Calculations on Ca2BiMnO6 (Cmc21) with the spin-polarised Bethe-Salpeter equation (on G0W0's levels from HSE06) yield an energy of the lowest d-d exciton by the Bethe-Salpeter equation of 1.47 eV.
Calculations on ZnMnF₆ (R-3) with the spin-polarised Bethe-Salpeter equation (on G0W0's levels from HSE06) yield an energy of the lowest d-d exciton by the Bethe-Salpeter equation of 2.52 eV.
With the spin-polarised Bethe-Salpeter equation (on G0W0's levels from HSE06), we obtain for CaLaGaMoO₆ (Pc) an energy of the lowest d-d exciton by the Bethe-Salpeter equation of 0.25 eV.